Simulation summary

Within PBEsol ΔSCF on r²SCAN+rVV10 geometries, a C atom (bonded to H, 2 C and Mg; one of 6 alike) of intact adsorbed MgCp2 on bare TiN (100) substrate (surface coverage 0.86 nm⁻²) (remark: its lab check passed, but had no case like this; partly dissociated, with a bond stretched by over 18%; the hole is probably overscreened in this small cell; a charge-transfer final state, so the main line may lie higher) is found to have a C 1s core-level binding energy (CLBE, Fermi-level reference, aligned to one measured peak) of 285.35 eV.
Within HSE06 on r²SCAN geometries, BAs:Mg (F-43m, [Mg] = 2.3×10²¹ cm⁻³, 6.25% of the B sublattice) (periodic dopants in charge state q = 0, undoped lattice parameters from r2SCAN, w/o SOC) (remark: not checked against measurements) is found to have an ε$_v$ − ε$_F$ for the undoped host with a jellium background at matched hole concentration of 0.612 eV.
Within a mean-field microkinetic model on rev-vdW-DF2 (worse than guessing on published processes), the Cp2WH2 + O$_3$ thermal ALD process for W on W(110) (doses: 10 Pa for 2 s then 100 Pa for 10 s, with 5 s purges) (remark: this model missed its lab check; the growth of metal is probably false, as such processes give oxides; the precursor already loosens a ligand as it lands; the model has no sink for the precursor's carbon, so any that stays limits growth; saturation is unsure, as dense layers rebuild the surface; rests on which adsorbates are assumed to crowd each other; the precursor may go on decomposing, so the real window may end far lower; the film may be impure) is found to have a T$_{min}$ of the ALD window (scan range 50–400 °C) of 300 °C.
Within r²SCAN+rVV10 on rescaled rev-vdW-DF2 geometries, F in-diffusion at Si-terminated TaSi$_2$(10$\bar{1}$2) (9.8 fluorine adatoms per square nanometer (10 per cell), all left on the surface but the most weakly bound, which moves from its best buried site no deeper than 2.15 Å to its best site 2.15 to 4.3 Å deep) (remark: not checked against measurements; the layer reconstructs the surface, and other reconstructions may be lower; metastable, as a structure with a displaced host atom lies over 1 eV lower; the saddle leads to a state with a displaced host atom; not the effective barrier, as the route passes a lower minimum that would trap the atom) is found to have an E$_{TS}$ − E$_{IS}$ without zero-point energy of 1.08 eV.